Crystal; Symmetry; System; Functional; Remark; Result
amorphous Al2O3 with 7.2 OH groups/nm²; -; "F atom (bonded to C; one of 6 alike) of intact adsorbed hexafluoroacetylacetone (enol), coverage 0.90 per nm²"; r2SCAN ΔSCF on r2SCAN+rVV10 geometries; "not checked against measurements; one small patch, and a learned potential made the glass; the surface is metastable, as it has a lower form"; "core-level F 1s binding-energy shift relative to F bonded to C in gaseous Hhfac, a mean over 6 such atoms -0.81 eV; initial-state part of the F 1s shift (relative to F bonded to C in gaseous Hhfac, a mean over 6 such atoms) -0.22 eV; final-state (screening) part of the F 1s shift (relative to F bonded to C in gaseous Hhfac, a mean over 6 such atoms) -0.59 eV"
fluorinated monoclinic HfO2(001), with 7.6 bridging F per nm²; -; "F atom (bonded to Mo; F-Mo 1.80 Å; one of 2 alike) of intact adsorbed MoF6, coverage 0.95 per nm²"; r2SCAN ΔSCF on r2SCAN+rVV10 geometries; "not checked against measurements; one of several forms of this termination; the surface is metastable, as it has a lower form; partly dissociated, with a bond stretched by over 18%; at best metastable, as a reacted form is lower; less sure, as electrons probably drifted into a level that the hole pulls down"; "EB(F 1s) − EB(F 1s, F bonded to Mo in MoF6 gas) -1.22 eV; screening contribution to the F 1s binding energy shift with respect to F bound to Mo in gaseous MoF6 -1.60 eV"
pristine AlN (10-10) facet; -; "F atom (bonded to C; F-C 1.30 Å; one of 2 alike) of intact adsorbed hexafluorobutadiene, coverage 1.08 per nm²"; PBEsol ΔSCF on r2SCAN+rVV10 geometries; "not checked against measurements; at best metastable, as a reacted form is lower"; core-level F 1s binding-energy shift relative to F bonded to C in gaseous C4F6, F-C 1.31 Å -1.26 eV
hydroxylated bixbyite In2O3(111), with 3.4 bridging OH per nm²; -; "F atom (in C2F3O2; bonded to C; one of 3 alike) of the adsorbed product of the step OH* + CF3COOH → O2CCF3* + H2O, coverage 0.56 per nm²"; PBEsol ΔSCF on r2SCAN+rVV10 geometries; "not checked against measurements; the product may have lower forms"; EB(F 1s) − EB(F 1s, F bonded to C in CF3COOH gas) -1.69 eV
monoclinic ZrO2; P21/c; F on O's site next to Y on Zr's site, charge 0, on the O site with 3 Zr at 2.05 to 2.16 Å, atom: F with 2 Zr at 2.13 to 2.27 Å, 1 Y at 2.24 Å and 4 O at 2.51 to 2.76 Å, part of the defect; r2SCAN ΔSCF; such values missed their lab check, which had only other elements; "F 1s core-level binding energy shift relative to substitutional F on the O site in charge state +1 -0.24 eV; initial-state F 1s binding-energy shift with respect to the F_O defect with charge +1 -0.32 eV; final-state contribution to the F 1s core-level shift relative to F on the O site in charge state +1 0.08 eV"
Si0.5Ge0.5(100) passivated with OH on the Si end and H on the Ge end of every dimer, switching sides from one dimer to the next in the row; -; F atom (bonded to Si of the surface) of reacted NF3 (split into F2N (on Ge) and F (on Si)), coverage 0.82 per nm²; HSE06 ΔSCF on r2SCAN+rVV10 geometries; "not checked against measurements; one random arrangement of the alloy; other products may be lower"; EB(F 1s) − EB(F 1s, F bonded to N in NF3 gas) -4.85 eV
bare Rh(111) surface; -; "F atom (in F5W; bonded to W, and to Rh of the surface; one of 2 alike) of the adsorbed product of the step WF6 → WF5* + F*, coverage 1.01 per nm²"; RPBE ΔSCF on r2SCAN+rVV10 geometries; "not checked against measurements; the product may have lower forms"; ΔBE(F 1s) vs. F bonded to W in WF6(g) (adsorbate-free surface work function Φ added) -4.17 eV
cubic yttrium oxide; -; F–Si complex (F_O–Si_Y), charge -2, on the Y site with 6 O at 2.25 to 2.33 Å, atom: F with 3 Y at 2.19 to 2.39 Å and 4 O at 2.69 to 2.76 Å, part of the defect; r2SCAN ΔSCF; such values missed their lab check, which had only other elements; "F 1s core-level binding energy shift relative to substitutional F on the O site in charge state +1 -2.08 eV; initial-state F 1s binding-energy shift with respect to the F_O defect with charge +1 -1.95 eV; final-state contribution to the F 1s core-level shift relative to F on the O site in charge state +1 -0.13 eV"
bare Cu(111); -; "F atom (in F5Mo; bonded to Mo) of the adsorbed product of the step MoF6 → MoF5* + F*, coverage 1.14 per nm²"; r2SCAN ΔSCF on r2SCAN+rVV10 geometries; "not checked against measurements; may be in another magnetic state; the product may have lower forms"; "ΔBE(F 1s) vs. F bonded to Mo in MoF6(g) (adsorbate-free surface work function Φ added) -5.43 eV; F 1s BE shift, initial-state part (adsorbate-free surface WF added, reference: F bonded to Mo in gas-phase MoF6) -1.48 eV; electronic relaxation part of the work-function-corrected fluorine 1s XPS shift vs. F attached to Mo in MoF6 vapour (Φ of the adsorbate-free surface added) -3.95 eV"
bare θ-TaN(0001), ending in Ta; -; "F atom (in F4Mo; bonded to Mo; one of 2 alike) of reacted MoF6 (split into F4Mo (on Ta) and 2 × F (on Ta)), coverage 1.12 per nm²"; r2SCAN ΔSCF on r2SCAN+rVV10 geometries; "not checked against measurements; the surface is metastable, as it has a lower form; other products may be lower"; "ΔBE(F 1s) vs. F bonded to Mo in MoF6(g) (adsorbate-free surface work function Φ added) -4.04 eV; F 1s BE shift, initial-state part (adsorbate-free surface WF added, reference: F bonded to Mo in gas-phase MoF6) -1.47 eV; electronic relaxation part of the work-function-corrected fluorine 1s XPS shift vs. F attached to Mo in MoF6 vapour (Φ of the adsorbate-free surface added) -2.57 eV"
clean Si(100)-p(2×2) with buckled dimers; -; "F atom (bonded to Si of the surface; one of 3 alike) of reacted ClF3 (split into Cl (on Si) and 3 × F (on Si)), coverage 0.85 per nm²"; HSE06 ΔSCF on r2SCAN+rVV10 geometries; "not checked against measurements; other products may be lower"; F 1s BE shift from the 3-atom average of F bonded to Cl in gas-phase ClF3 -2.71 eV
bare Ir(111); -; "F atom (bonded to Ir of the surface; one of 3 alike) of reacted ClF3 (split into Cl (on Ir) and 3 × F (on Ir)), coverage 0.98 per nm²"; PBEsol ΔSCF on r2SCAN+rVV10 geometries; "not checked against measurements; other products may be lower"; ΔEB(F 1s) + Φ(adsorbate-free surface), relative to the average over 3 F bonded to Cl in gaseous ClF3 -5.54 eV
bare W(110) surface; -; "F atom (in F3W; bonded to W, and to W of the surface; one of 2 alike) of the adsorbed product of the step WF4* → WF3* + F* (earlier: WF6 dissociates at its bond to F, then the fragment gives F to the face), coverage 0.88 per nm²"; PBEsol ΔSCF on r2SCAN+rVV10 geometries; "not checked against measurements; the product may have lower forms"; ΔBE(F 1s) vs. F bonded to W in WF6(g) (adsorbate-free surface work function Φ added) -3.67 eV
4H-silicon carbide; -; As–F complex (As_Si–F_C), 4H polytype, charge 0, on the Si site with 4 C at 1.89 to 1.90 Å and the C site with 4 Si at 1.89 Å, atom: F with 2 Si at 1.63 to 1.91 Å, part of the defect; PBEsol ΔSCF on r2SCAN geometries; such values missed their lab check, which had only other elements; F 1s core-level binding energy shift relative to substitutional F on the C site in charge state +1 -1.03 eV
hydroxylated hexagonal (wurtzite) ZnO(10-10) with terminal OH at 3.0, bridging OH at 3.0 and H2O at 3.0 per nm²; -; "F atom (in F6Mo; bonded to Mo; one of 3 alike) of reacted MoF6 (turned into F6MoO (with O from the slab, on Zn)), coverage 0.75 per nm²"; PBEsol ΔSCF on r2SCAN+rVV10 geometries; "not checked against measurements; other products may be lower"; EB(F 1s) − EB(F 1s, F bonded to Mo in MoF6 gas) -3.94 eV
bare Ru(0001); -; "F atom (bonded to C; F-C 1.35 Å; one of 3 alike) of intact adsorbed hexafluoroacetylacetone (enol), coverage 0.99 per nm²"; PBEsol ΔSCF on r2SCAN+rVV10 geometries; not checked against measurements; core-level F 1s binding-energy shift (relative to F bonded to C in gaseous Hhfac, F-C 1.35 Å, after adding the adsorbate-free surface's work function) -2.13 eV
pristine GaAs (110) facet; -; "F atom (bonded to Ga of the surface; F-surface Ga 1.77 Å) of reacted NF3 (split into FN (on As and Ga) and 2 × F (on Ga)), coverage 0.74 per nm²"; r2SCAN ΔSCF on r2SCAN+rVV10 geometries; "not checked against measurements; other products may be lower"; "EB(F 1s) − EB(F 1s, F bonded to N in NF3 gas) -6.75 eV; F 1s CLS in the initial-state approximation, relative to F bonded to N in isolated NF3 molecules -4.28 eV; screening contribution to the F 1s binding energy shift with respect to F bound to N in gaseous NF3 -2.47 eV"
bare Al(111) surface; -; "F atom (bonded to Mo, and to Al of the surface; one of 3 alike) of intact adsorbed MoF6, coverage 0.91 per nm²"; PBEsol ΔSCF on r2SCAN+rVV10 geometries; "not checked against measurements; at best metastable, as a reacted form is lower"; ΔBE(F 1s) vs. F bonded to Mo in MoF6(g) (adsorbate-free surface work function Φ added) -3.63 eV
gallium nitride; -; Cd–F complex (Cd_Ga–F_N), charge -1, atom: F with 2 Ga at 1.88 to 2.03 Å and 1 Cd at 2.24 Å, part of the defect; r2SCAN ΔSCF; such values missed their lab check, which had only other elements; "F 1s core-level binding energy shift relative to substitutional F on the N site in charge state +2 -2.54 eV; initial-state F 1s binding-energy shift with respect to the F_N defect with charge +2 -2.74 eV; final-state contribution to the F 1s core-level shift relative to F on the N site in charge state +2 0.20 eV"
ordered Hf0.5Zr0.5O2; Pc; F–La complex (F_O–La_Zr), polar orthorhombic phase, Hf and Zr in alternate (001) planes, charge 0, on the O site with 2 Zr at 2.04 to 2.16 Å and 1 Hf at 2.13 Å, atom: F with 1 Hf at 2.11 Å, 1 Zr at 2.21 Å, 1 La at 2.27 Å and 4 O at 2.33 to 2.70 Å, part of the defect; PBEsol ΔSCF on r2SCAN geometries; such values missed their lab check, which had only other elements; F 1s core-level binding energy shift relative to substitutional F on the O site in charge state +1 -0.02 eV
fully oxygen-covered TiN(111), with the O adatoms extending the N sublattice and a third of them carrying H; -; "F atom (bonded to Ti of the surface; accepting an H bond from O) of reacted ClF3 (split into Cl (on Ti), 2 × F (on Ti) and HF (with H from the slab, with no bond to the surface)), coverage 1.08 per nm²"; r2SCAN ΔSCF on r2SCAN+rVV10 geometries; "not checked against measurements; an idealized termination; other products may be lower"; "ΔEB(F 1s) + Φ(adsorbate-free surface), relative to the average over 3 F bonded to Cl in gaseous ClF3 -5.16 eV; initial-state part of the F 1s shift (relative to F bonded to Cl in gaseous ClF3, a mean over 3 such atoms, after adding the adsorbate-free surface's work function) -2.81 eV; final-state (screening) part of the F 1s shift (relative to F bonded to Cl in gaseous ClF3, a mean over 3 such atoms, after adding the adsorbate-free surface's work function) -2.35 eV"
clean NiSi(010) surface (indexed in Pnma with b as the shortest axis); -; "F atom (bonded to Ta; F-Ta 1.84 Å) of intact adsorbed TaF5, coverage 0.89 per nm²"; r2SCAN ΔSCF on r2SCAN+rVV10 geometries; "not checked against measurements; the thin slab distorts; the surface is metastable, as it has a lower form; partly dissociated, with a bond stretched by over 18%; at best metastable, as a reacted form is lower"; "ΔEB(F 1s) + Φ(adsorbate-free surface), relative to the average over 5 F bonded to Ta in gaseous TaF5 -2.71 eV; initial-state part of the F 1s shift (relative to F bonded to Ta in gaseous TaF5, a mean over 5 such atoms, after adding the adsorbate-free surface's work function) -0.04 eV; final-state (screening) part of the F 1s shift (relative to F bonded to Ta in gaseous TaF5, a mean over 5 such atoms, after adding the adsorbate-free surface's work function) -2.67 eV"
bare C54-phase TiSi2(001); -; F atom (bonded to Si) of intact adsorbed SiF2, coverage 0.64 per nm²; r2SCAN ΔSCF on r2SCAN+rVV10 geometries; "not checked against measurements; the thin slab distorts; the surface is metastable, as it has a lower form; a bond of the surface opens"; "ΔBE(F 1s) vs. F bonded to Si in SiF2(g) (adsorbate-free surface work function Φ added) -3.46 eV; F 1s BE shift, initial-state part (adsorbate-free surface WF added, reference: F bonded to Si in gas-phase SiF2) -0.83 eV; electronic relaxation part of the work-function-corrected fluorine 1s XPS shift vs. F attached to Si in SiF2 vapour (Φ of the adsorbate-free surface added) -2.63 eV"
pristine (101) facet of anatase TiO2; -; F atom (bonded to C, and to Ti of the surface) of intact adsorbed CHF3, coverage 0.86 per nm²; r2SCAN ΔSCF on r2SCAN+rVV10 geometries; not checked against measurements; "EB(F 1s) − EB(F 1s, F bonded to C in CHF3 gas) -1.17 eV; F 1s CLS in the initial-state approximation, relative to F bonded to C in isolated CHF3 molecules 0.67 eV; screening contribution to the F 1s binding energy shift with respect to F bound to C in gaseous CHF3 -1.84 eV"
amorphous InGaZnO4 with 6.9 OH per nm²; -; "F atom (bonded to C; one of 6 alike) of intact adsorbed hexafluoroacetylacetone (enol), coverage 0.86 per nm²"; PBEsol ΔSCF on r2SCAN+rVV10 geometries; "not checked against measurements; one small patch, and a learned potential made the glass; the surface is metastable, as it has a lower form; at best metastable, as a reacted form is lower; a bond of the surface opens"; core-level F 1s binding-energy shift relative to F bonded to C in gaseous Hhfac, a mean over 6 such atoms -1.40 eV
bare hexagonal La2O3(0001); -; "F atom (in F4S; bonded to S, and to La of the surface; F-S 1.58 Å, F-surface La 3.00 Å) of reacted SF6 (split into F4S (on La) and 2 × F (on La)), coverage 0.83 per nm²"; HSE06 ΔSCF on r2SCAN+rVV10 geometries; "not checked against measurements; other products may be lower; a little less sure, as it converged slowly"; EB(F 1s) − EB(F 1s, F bonded to S in SF6 gas) -1.69 eV
bare β-Ga2O3(010); -; "F atom (in C4F5; bonded to C; F-C 1.30 Å) of reacted hexafluorobutadiene (split into F (on Ga) and C4F5 (on Ga and O)), coverage 0.73 per nm²"; PBEsol ΔSCF on r2SCAN+rVV10 geometries; "not checked against measurements; the surface is metastable, as it has a lower form; other products may be lower"; core-level F 1s binding-energy shift relative to F bonded to C in gaseous C4F6, F-C 1.31 Å -1.52 eV
bare NiAl(110); -; F atom (bonded to 2 Al of the surface) of reacted SF4 (split into S (on Al and Ni), 2 × F (on Al and Ni) and 2 × F (on Al)), coverage 1.08 per nm²; RPBE ΔSCF on r2SCAN+rVV10 geometries; "not checked against measurements; other products may be lower"; ΔEB(F 1s) + Φ(adsorbate-free surface), relative to the average over 4 F bonded to S in gaseous SF4 -4.17 eV
wurtzite beryllium oxide; P6_3mc; F–vacancy complex (F_O–v_O), charge -1, atom: F with 3 Be at 1.62 to 1.75 Å, part of the defect; r2SCAN ΔSCF; such values missed their lab check, which had only other elements; "F 1s core-level binding energy shift relative to substitutional F on the O site in charge state +1 -2.08 eV; initial-state F 1s binding-energy shift with respect to the F_O defect with charge +1 -2.00 eV; final-state contribution to the F 1s core-level shift relative to F on the O site in charge state +1 -0.08 eV"
bare MgO(100); -; F atom (bonded to 2 Mg of the surface) of reacted XeF2 (split into Xe (with no bond to the surface) and 2 × F (on Mg)), coverage 0.71 per nm²; HSE06 ΔSCF on r2SCAN+rVV10 geometries; "not checked against measurements; other products may be lower"; EB(F 1s) − EB(F 1s, F bonded to Xe in XeF2 gas) -3.66 eV
bare Co(0001) surface; -; "F atom (in F5W; bonded to W, and to Co of the surface; F-W 2.01 Å, F-surface Co 2.09 Å; one of 2 alike) of the adsorbed product of the step WF6 → WF5* + F*, coverage 1.19 per nm²"; RPBE ΔSCF on r2SCAN+rVV10 geometries; "not checked against measurements; the product may have lower forms"; ΔBE(F 1s) vs. F bonded to W in WF6(g) (adsorbate-free surface work function Φ added) -4.51 eV